- an extra Sn atom in amorphous La2O3, charge +2, mean over cells: r²SCAN (remark: a learned potential made the glass; a saddle is unconfirmed) Bader charge of Sn (at the transition state of migration) 1.24 e, net spin moment (at the transition state of migration) 0.0 μB, distance from Sn to its nearest atom (at the transition state of migration) 2.01 Å, strain energy of the glass (at the transition state of migration) 5.47 eV
- monoclinic HfO2 (P2_1/c), Sn-Ta pair (Sn_Hf–Ta_Hf), charge -1, atom: Sn with 7 O at 2.12 to 2.58 Å, part of the defect: r²SCAN Bader charge of Sn (ground state) 1.58 e
- single interstitial Sn atom in a-SiBCN:H with 8% H, total cell charge 0, mean over cells of the lowest-energy site: r²SCAN (remark: the glass is a bond-switching model; the guest binds to a flaw of the glass in some cells) Bader charge of Sn 1.14 e, net spin moment 0.0 μB